Compound  Space group  System  observed  Functional  Remark  Result
C7GeSi6Sn2  R3m  neutral C-site vacancy (site 6 of 7), vs. pure elements, 48 atoms/cell  -  LDA  -  formation energy 3.55 eV
BaNb4O6  P4/mmm  Ag-for-Nb substitution (5-fold site), substitution level 1/16  -  PET-OMAD-S (machine-learned potential)  -  substitution energy 4.12 eV
Ni2RhZn3  P4/mmm  -  -  HSE06  doubtful: it includes the strain energy of another functional's geometry  formation energy -0.37 eV per atom
CaGeMg(001) surface  Pnma  4.1 Å thick  -  HSE06  -  calculated smallest direct gap 0.669 eV
Sr2PtNi3Sb4  P-4m2  neutral Sb vacancy (site 2 of 3), 30-atom cell  -  r²SCAN+SOC  -  density of states within about 0.4 eV of the Fermi level 0.571 states/eV per atom
WRuNi2  I-4m2  (100) surface, 7.4 Å film  -  HSE03  -  density of states within about 0.2 eV of the Fermi level 0.709 states/eV per atom
AgHfZr(100) surface  I4mm  6.4 Å thick  -  HSE06  doubtful: it includes the strain energy of another functional's geometry  surface energy 1.89 J/m²
SrCaNI  R3m  neutral Sr-on-Ca antisite, 28-atom cell  -  r2SCAN  -  calculated widest gap near the Fermi level 2.435 eV; calculated gap between filled and empty levels 2.435 eV
Mo2TaTi  P4/mmm  Hf-for-Ta substitution, substitution level 1/8  -  r²SCAN+SOC  -  density of states within about 0.4 eV of the Fermi level 1.214 states/eV per atom
GaTiZn  P6_3/mmc  -  -  PET-MAD-S 1.6 (machine-learned potential)  -  shear modulus (Hill average) 63.87 GPa; Young's modulus (Hill average) 158.3 GPa; elastic constant C11 199.3 GPa; elastic constant C12 60.80 GPa; elastic constant C13 66.99 GPa; elastic constant C33 134.2 GPa
wurtzite CdTe  P63mc  V substituting for Cd, 1 in 18  -  HSE06  -  net spin moment of the cell 3 μB; largest spin moment on one atom 2.687 μB
ordered AlSb0.75P0.25  P-43m  -  -  r2SCAN  doubtful  mean electronic relative permittivity 9.635; long-wavelength refractive index (mean over directions) 3.104
C4SiTa2Ti  P3m1  Bi-for-Ta substitution (site 1 of 2), substitution level 1/8  -  PBEsol  -  substitution energy 4.23 eV
CoCu3Ti4(100) surface  I4mm  6.4 Å thick  -  r²SCAN+rVV10  -  surface energy 2.14 J/m²
OZn(110) surface  I4cm  13.5 Å thick  bulk OZn (phase not stated): band gap 3.4 eV (Zn-excess phosphor)  LDA  -  calculated band gap 1.20 eV
As3BGa2(100) surface  I-4m2  5.6 Å thick  -  r2SCAN  -  mean distance to the nearest neighbour 2.268 Å; distance between the film's outermost nuclei 4.490 Å; shortest distance between two atoms 2.031 Å
SrCu2In5  C2/m  (010) surface, 7.8 Å film  -  LDA  doubtful: it includes the strain energy of another functional's geometry  surface energy 0.94 J/m²
V4CrTe4  I4/m  -  -  MACE-MPA-0 (machine-learned potential)  -  highest zone-centre vibration of the computed cell 196.0 cm⁻¹
AsGe3LaRh6  P-6m2  Zn-for-Ge substitution, substitution level 1/9  -  r2SCAN  -  lattice constant a 7.151 Å; lattice constant c 3.906 Å; mean distance from the doped site to its 6 nearest neighbours 2.587 Å; change in volume per atom -0.071 %
C9Ge5Si2  P1  -  -  HSE06  -  density of states within about 0.4 eV of the Fermi level 0.124 states/eV per atom
ScSiSe3  R-3  -  -  r2SCAN  -  electron effective mass 0.90 electron masses
Sc3BC3  -  (110) film, about 12 Å thick (on the ordered crystal's own axes), with Hf for the outermost Sc  -  r2SCAN  -  calculated band gap 0.00 eV
ordered Mg0.5Zn0.125Hg0.375F  R-3m  -  -  r2SCAN  -  density 5.670 g/cm³; mean distance to the nearest neighbour 2.272 Å; lattice constant a 6.156 Å; lattice constant c 24.53 Å; mean distance from Hg to its 12 nearest neighbours 3.353 Å; mean distance from Zn to its 12 nearest neighbours 3.353 Å
SrPt2GaAl  I-4m2  (100) surface, 4.2 Å film  -  HSE06  -  calculated band gap 0.00 eV
YZrN2  P4/mmm  -  -  r2SCAN  -  lattice constant a 3.344 Å; lattice constant c 4.717 Å
LuO6ScY2(010) surface  P2_1/c  5.5 Å thick  -  r2SCAN  -  calculated smallest direct gap 3.664 eV
Al2MnPdPt2Ti2  P-4m2  neutral Pt-site vacancy (next to 4 Al, 4 Mn and 4 Ti), vs. pure elements, 32 atoms/cell  -  BEEF-vdW  doubtful: it includes the strain energy of another functional's geometry  formation energy 2.44 eV
As3GeTe3Y8  R-3m  neutral N interstitial, vs. pure elements, 30 atoms/cell  -  PBEsol  -  formation energy -1.98 eV
BGaNP  P3m1  -  -  r2SCAN  -  calculated band gap 0.73 eV
Cr3GaSe8Zn2  R-3m  neutral Zn-site vacancy, 28-atom host supercell  -  r2SCAN  not the ground state  mean outward shift of the defect site's first shell of neighbours -0.024 Å; largest shift of a host atom 0.133 Å
Au4Ca2GaZn3  C222  Ni-for-Au substitution (site 3 of 3), substitution level 1/12  -  PBEsol  -  substitution energy 0.69 eV
Mo2NbSe8W  Cm  neutral Se-site vacancy (site 2 of 8), 24-atom host supercell  -  rVV10  -  density of states within about 0.4 eV of the Fermi level 0.453 states/eV per atom